DFT results

As substituting for S in Li4SSe (space group R-3m) (25% As) was studied in DFT (PBEsol), where its net spin magnetisation per cell equals 0.984 μB and its largest local magnetic moment (spin contribution) equals 0.440 μB.
Si-site Al in SiGe2N4 (space group P21/m, monoclinic) (1 in every 4 substituted) was studied in DFT (PBE) (remark: doubtful: the moment doesn't fit the electron count, so bands are partly filled on this k-mesh), where its net spin magnetisation per cell equals 0.777 μB and its largest local magnetic moment (spin contribution) equals 0.159 μB.
Sb substituting for S (site 3 of 3) in ZrTiS3Se (space group P3m1) (1 in 12) was studied in r²SCAN+rVV10 (remark: doubtful), where its net spin magnetisation per cell equals 0.377 μB and its largest local magnetic moment (spin contribution) equals 0.054 μB.
Within PBEsol+D3(BJ), Si-site Al (site 2 of 3) in SnGe2Si3N8 (space group Pm, monoclinic) (1 in every 9 substituted) (remark: doubtful: the moment doesn't fit the electron count, so bands are partly filled on this k-mesh) is found to have a net spin magnetisation per cell of 0.747 μB and a largest local magnetic moment (spin contribution) of 0.136 μB.
Within DFT-LDA, a neutral Pb-on-Se antisite in ordered PbSe0.5Te0.5 (space group P-1, triclinic) (supercell of 32 atoms) is found to have a net spin magnetisation per cell of 0.000 μB and a largest local magnetic moment (spin contribution) of 0.000 μB.
A neutral Li interstitial in TiO2-II (space group Pbcn) (24-atom cell) was studied in DFT (PBE), where its net spin magnetisation per cell equals 0.975 μB and its largest local magnetic moment (spin contribution) equals 0.166 μB.
Ga-site Ge (site 5 of 6) in InGa3TeSe3 (space group P1, triclinic) (1 in every 12 substituted) was studied in rVV10 (remark: doubtful), where its net spin magnetisation per cell equals 0.000 μB and its largest local magnetic moment (spin contribution) equals 0.000 μB.
A neutral In-on-Ca antisite in CaIn2As2 (space group P63/mmc, hexagonal) (supercell of 30 atoms) was studied in RPBE (remark: doubtful: the moment doesn't fit the electron count, so bands are partly filled on this k-mesh), where its net spin magnetisation per cell equals 0.505 μB and its largest local magnetic moment (spin contribution) equals 0.081 μB.
Within DFT (PBEsol), a neutral P-site vacancy (site 5 of 8) in In2GaAlP4 (space group Cm, monoclinic) (supercell of 32 atoms) (remark: doubtful) is found to have a net spin magnetisation per cell of 0.314 μB and a largest local magnetic moment (spin contribution) of 0.026 μB.
A neutral Ga-site vacancy (site 5 of 5) in ordered Ga0.625Al0.375N (space group P3m1, trigonal) (supercell of 48 atoms) was studied in DFT (PBEsol), where its net spin magnetisation per cell equals 3 μB and its largest local magnetic moment (spin contribution) equals 0.277 μB.
Se-site I (next to 3 Mo) in MoCrS2Se2 (space group P3m1, trigonal) (25% I doping) was studied in DFT (PBE) (remark: doubtful), where its net spin magnetisation per cell equals 0.225 μB and its largest local magnetic moment (spin contribution) equals 0.118 μB.
Within DFT (PBEsol), a neutral Cd-site vacancy in SrCd2As2 (space group P-3m1, trigonal) (biaxially strained by +1.2% in the (0001) plane (ordered-cell indices), supercell of 30 atoms) (remark: doubtful: the moment doesn't fit the electron count, so bands are partly filled on this k-mesh) is found to have a net spin magnetisation per cell of 0.516 μB and a largest local magnetic moment (spin contribution) of 0.042 μB.
Within DFT (PBE), a neutral Sb vacancy in a sheet of BiSbSeTe2 (35-atom cell) (remark: doubtful) is found to have a net spin magnetisation per cell of 0.925 μB.
Within DFT (PBEsol), Al-site Mg in delafossite CuAlO2 (space group R-3m, rhombohedral) (doped at 1 in 7, biaxially strained by +0.8% in the (0001) plane) is found to have a net spin magnetisation per cell of 1 μB and a largest local magnetic moment (spin contribution) of 0.123 μB.
A neutral Bi-site vacancy in KBiF6 (space group Ia-3, cubic) (supercell of 32 atoms) was studied in PBEsol+D3(BJ), where its net spin magnetisation per cell equals 5 μB and its largest local magnetic moment (spin contribution) equals 0.815 μB.
Within DFT (PBE), a neutral K-site vacancy in KMgAs (space group Pmmn, orthorhombic) (biaxially strained by -3% in the (100) plane (ordered-cell indices), supercell of 24 atoms) (remark: doubtful: the moment doesn't fit the electron count, so bands are partly filled on this k-mesh) is found to have a net spin magnetisation per cell of 0.772 μB and a largest local magnetic moment (spin contribution) of 0.045 μB.